Simulation summary

LDA on r²SCAN+rVV10 geometries gives ferroelectric orthorhombic (Pca2_1) Hf0.5Zr0.5O2(001) sandwiched between short-circuited Si-terminated CoSi2(001) electrodes (8 cation planes thick, ordered alloy, fluorite-type CoSi2 strained to fit the film, abrupt single-domain model, polarization counted from cubic fluorite, with 1/2 O added and 1/2 H added for each outermost cation at its top interface, at the top electrode) (remark: the same calculation in r2SCAN+rVV10 missed its lab check; the electrode is strained by up to 5.1%; an electrode reconstructed; electrons in the film probably pin an interface's barrier; includes any change in the interface's bonding) a change in the interfacial barrier E_C − E_F on ferroelectric switching (P away from minus toward the electrode) of 1.65 eV.
rev-vdW-DF2 gives the band of the Ge-O stretch of OH bonded to Ge (3 modes per cell) at the reacting site before the step O-H* + Hf(NEtMe)4 → O-Hf(NEtMe)3* + HNEtMe on OH/H-terminated Ge(100)-(2×1) (one of each per dimer, all OH on the same side of the dimer row) (1.3 nm² surface cell) a ⟨d⟩ of the stretching bonds of 1.830 angstrom.
r²SCAN on r²SCAN+rVV10 geometries predicts that a surface N atom (bonded to 2 Si, and to Si of the adsorbate; level with the adsorbate-free surface's top heavy atom; one of 2 alike) beside reacted SiCl4 (split into Cl2Si (on N) and 2 × Cl (on Si)) on clean β-Si3N4(10-10) slab (coverage = 0.76/nm2) (remark: other products may be lower) has a Bader charge on N in the ground state of -2.28 e, a Bader charge of N with the core hole (hole charge included) of -1.71 e and a highest minus lowest initial-state N 1s core-level shift (CLS) among like atoms of 0.06 eV.
HSE06 on r²SCAN geometries predicts that an O atom (bonded to 1 In and 3 Zn; 3.70 Å from the defect) at an O vacancy holding one H (charge -1; as H on metal; the missing O was bonded to 1 In and 3 Zn; nearest metals Zn at 1.9 Å, Zn at 2.1 Å, In at 2.3 Å, Zn at 2.4 Å and Zn at 2.8 Å) in amorphous In-Zn mixed oxide with a molar In-to-Zn ratio of 1:2 (remark: such values missed their lab check; a learned potential made the glass; it may ionize in a larger cell; metals trap two of the electrons, and in HSE06 such forms are almost never as stable as charge +1) has a ¹⁷O quadrupole coupling constant (C_Q) of 1.76 MHz.